Simulation summary

formula & space group & case & functional & remark & result \\
\hline
ZrGeTe & P4/nmm & electrons & HSE06 with spin–orbit coupling & - & thermopower at 600 K for a doping level of 1e+18 cm⁻³ 0 μV K⁻¹; thermopower at 600 K for a doping level of 1e+19 cm⁻³ 0 μV K⁻¹; thermopower at 600 K for a doping level of 1e+20 cm⁻³ 1 μV K⁻¹ \\
Ca2NbO4 & Pbam & - & r²SCAN shifted to the HSE06 gap & - & calculated optical absorption onset relative to Eg 0.04 eV; direct-transition absorption onset at α = 10 × 10⁴ cm⁻¹ 3.21 eV; α_direct at λ = 589 nm 2.0 per μm; ideal solar conversion efficiency of a 0.5 micron thick PV cell without phonon-assisted absorption 14.9 % \\
In4As3P & Pmm2 & As vacancy defect, Wyck. 1c, x/a = 0.5, y/b = 0, z/c = 0.25 & DFT-HSE06 & - & transition level ε(+1/+3) measured from the VBM 0.18 eV; transition level ε(+1/+3) measured down from the CBM 0.45 eV; transition level ε(0/+1) measured from the VBM 0.64 eV; transition level ε(0/+1) measured down from the CBM 0.00 eV \\
MgIr3Si7 & R-3c & - & DFT-r2SCAN & - & unsigned quadrupole coupling constant (QCC) of Ir 79.3 MHz; maximum iridium nuclear quadrupole resonance (NQR) frequency 39.7 MHz \\
CaBi(BO3)2 & R-3 & - & DFT-r2SCAN & - & formation energy from the elements -2.34 eV atom⁻¹ \\
HfS3 & P21/m & - & HSE06 with spin–orbit coupling & - & Seebeck coefficient S of the undoped material at 900 K -313 μV K⁻¹ \\
Ta2Nb3Au & P4/mmm & - & DFT-r2SCAN & - & unsigned quadrupole coupling constant (QCC) of Au 180 MHz; maximum gold nuclear quadrupole resonance (NQR) frequency 90.2 MHz \\
In0.125Al0.8125Ga0.0625N/InxAl1−xN (x = 0.3125) interface, (0001) orientation, at the in-plane lattice constant of GaN & - & - & HSE06 with spin–orbit coupling & this method failed a lab check: barrier for holes & valence band lineup (In0.125Al0.8125Ga0.0625N measured from In0.3125Al0.6875N) -0.230 eV \\
Ti4NiIr & P4/mmm & 193Ir Mössbauer spectrum & DFT-r2SCAN & - & quadrupolar splitting for Ir -1.24 mm/s; Vzz(Ir) -8.03 ×10²¹ V/m²; asymmetry parameter η of the Ir EFG tensor 0.00 \\
NiRh2Ir & Pmmm & - & DFT-r2SCAN & - & TN 180 K; mean-field transition temperature TMF 236 K; Curie–Weiss temperature 92 K; highest magnon speed 34 km s⁻¹ \\
ZnS & P63mc & electrons & HSE06 with spin–orbit coupling & - & thermopower at 900 K for a doping level of 1e+18 cm⁻³ -431 μV K⁻¹; thermopower at 900 K for a doping level of 1e+19 cm⁻³ -238 μV K⁻¹; thermopower at 900 K for a doping level of 1e+20 cm⁻³ -86 μV K⁻¹ \\
YPSe2S2 & P-1 & - & r²SCAN+rVV10 and r²SCAN & - & m_pol (holes) 2.3 m_e \\
La3Ir2Zn3 & Cmcm & 193Ir Mössbauer spectrum & DFT-r2SCAN & - & quadrupolar splitting for Ir -3.56 mm/s; Vzz(Ir) -21.4 ×10²¹ V/m²; asymmetry parameter η of the Ir EFG tensor 0.71 \\
TiFeRh2 & P4/mmm & - & r²SCAN with spin–orbit coupling & - & orbital moment μL of Fe for spins parallel to the c axis 0.055 μ_B; Fe orbital moment for magnetization along the a axis 0.058 μ_B \\
AgIn(SO4)2 & C2/m & O vacancy defect, most favourable growth environment for this defect, position 4i, (x, y, z) = (0.27, 0, 0.11) & r²SCAN with HSE06 band edges & further charges may be stable & defect formation energy at the valence band maximum (q = +2) -0.04 eV; defect formation energy at the valence band maximum (q = 0) 1.03 eV \\
Bi(0001) on Si3N4(10−10) (α-silicon nitride structure) & - & - & r²SCAN+rVV10 with HSE06 band edges & - & barrier height ΦBn 3.43 eV \\
AgPdV2S4 & P-3m1 & - & r²SCAN with spin–orbit coupling & - & MAE/V 0.019 MJ/m³; magneto-crystalline anisotropy energy E_MCA 0.0081 meV per magnetic atom \\
HgAu2F8 & P4/mcc & - & r²SCAN with spin–orbit coupling & - & intrinsic σ/τ at 900 K 5.3e-05 ×10¹⁸ per Ω m s \\
TiGeO4 & P21/c & Al on Ti's site, in the growth that favours it most & r²SCAN with HSE06 band edges & - & defect formation energy at the valence band maximum (q = 0) 1.37 eV \\
TaNbPtAu & P4mm & - & DFT-r2SCAN & - & unsigned quadrupole coupling constant (QCC) of Au 87.8 MHz; maximum gold nuclear quadrupole resonance (NQR) frequency 43.9 MHz \\
Ca3Ir2Zn9 & Immm & - & DFT-r2SCAN & - & Vzz(Ir) -9.04 ×10²¹ V/m²; asymmetry parameter η of the Ir EFG tensor 0.59; unsigned quadrupole coupling constant (QCC) of Ir 178 MHz; maximum iridium nuclear quadrupole resonance (NQR) frequency 94.2 MHz \\
cubic CaO(100)/β-KBiS2(11-20) heterojunction & - & - & r²SCAN+rVV10 with HSE06 band edges & this method missed its lab check & conduction band lineup (CaO measured from KBiS2) 3.53 eV \\
TbVO3 & P21/c & - & r²SCAN+U & - & electron occupation of the 5d subshell per terbium atom 1.2; centre of gravity of the occupied Tb 5d states with respect to the top of the valence band -4.72 eV; electron occupation of the 3d subshell per vanadium atom 3.1; centre of gravity of the occupied V 3d states with respect to the top of the valence band -2.45 eV; electron occupation of the 2p subshell per oxygen atom 5.0; centre of gravity of the occupied O 2p states with respect to the top of the valence band -4.17 eV \\
Cu2AuSn & Ama2 & - & DFT-r2SCAN & - & Vzz(Au) 7.34 ×10²¹ V/m²; asymmetry parameter η of the Au EFG tensor 0.33; unsigned quadrupole coupling constant (QCC) of Au 97.1 MHz; maximum gold nuclear quadrupole resonance (NQR) frequency 49.4 MHz \\
Y3Mn2N6 & I4/mmm & - & r²SCAN with spin–orbit coupling & - & MAE/V 0.094 MJ/m³; magneto-crystalline anisotropy energy E_MCA 0.039 meV per magnetic atom \\
SrO3 & Aea2 & at 300 K & DFT-r2SCAN & - & a-axis lattice thermal conductivity of a single 100 nm grain 2.5 W/m·K; b-axis lattice thermal conductivity of a single 100 nm grain 2.7 W/m·K \\
C11H9CuIN3O & P-1 & electrons & HSE06 with spin–orbit coupling & - & thermopower at 300 K for a doping level of 1e+21 cm⁻³ -72 μV K⁻¹ \\
Y3Au3Sb4 & I-43d & O at the Sb position & DFT-HSE06 & - & transition level ε(0/+1) measured from the VBM 0.44 eV; transition level ε(0/+1) measured down from the CBM 0.53 eV; transition level ε(-1/0) measured from the VBM 0.60 eV; transition level ε(-1/0) measured down from the CBM 0.37 eV; transition level ε(-2/-1) measured from the VBM 0.79 eV; transition level ε(-2/-1) measured down from the CBM 0.18 eV \\
alpha-quartz GeO2 & P3121 & defect pair of an O vacancy defect and an O vacancy defect & PBE0 & v_O–v_O(+2) may not be converged & transition level ε(0/+2) measured from the VBM 3.15 eV \\
EuInN & P4/nmm & - & DFT-r2SCAN & - & visible light transmittance of a 10 nm film 51 % \\
Na4CdU3N8 & R-3m & Li at the Cd position, in equilibrium with the host's decomposition products & r²SCAN with HSE06 band edges & - & defect formation energy with EF halfway between the VBM and CBM -0.07 eV \\
BaCoO2Cl & Cmcm & - & r²SCAN with spin–orbit coupling & - & MAE/V 0.049 MJ/m³; magneto-crystalline anisotropy energy E_MCA 0.032 meV per magnetic atom \\